Simulation summary

According to PET-OMat-S (machine-learned potential), Hg2Mg3S4Se in R3m (remark: without LO-TO splitting) has a highest zone-center phonon frequency of 354 cm-1.
According to DFT-PBEsol, BaPtSb2 in P2/m has a density of states within about 0.2 eV of the Fermi level of 0.161 states/eV per atom, a mean Fermi velocity of 5.334 10⁵ m/s, a shear modulus (Hill average) of 25.58 GPa, a Young's modulus (Hill average) of 66.01 GPa, a Drude plasma energy (mean over directions) of 2.540 eV and a resistivity times mean free path, ρλ (mean over directions) of 53.75 10⁻¹⁶ Ω m².
At the DFT (r2SCAN) level, NaCdCl3 in Pm-3m shows a density of 2.897 g/cm³, a mean distance to the nearest neighbour of 2.802 Å, a lattice constant a of 5.175 Å and a mean distance from the Na site to its 12 nearest neighbours of 3.659 Å.
According to hybrid DFT (HSE06), SrLaS2F in P4/nmm has a calculated smallest direct gap of 1.152 eV.